Calculated properties

a shorted capacitor of tetragonal (P4mm) PbTiO3 (001) on SrO-ended SrRuO3(001) and under Ag(001), 17 cation planes thick, ending in TiO2, cubic perovskite SrRuO3 and fcc Ag strained to fit the film, abrupt single-domain model, polarized away from the top interface, reached by spontaneous reversal from the opposite polarity, at the interface that the polarization points toward / r2SCAN+rVV10 (remark: not checked against measurements; the top electrode is strained by up to 5.0%; the film reconstructed here) / N<sub>contacts</sub>/A for Ti(film)–Sr(electrode) 26.6 per nm² / shortest distance from a film titanium atom to an electrode strontium atom 3.44 Å / average Ti(film)–Sr(electrode) contact distance 3.44 Å / N<sub>contacts</sub>/A for Pb(film)–Sr(electrode) 6.6 per nm² / shortest distance from a film lead atom to an electrode strontium atom 3.99 Å / average Pb(film)–Sr(electrode) contact distance 3.99 Å